DFT results

Task: estimate the LDA result for a free-standing 2D crystal of moly disulfide (+1% uniaxial strain along the shortest lattice vector).
Answer: energy relative to the unstrained cell 1.217 meV/atom and uniaxial stress, positive in tension 1.354 N/m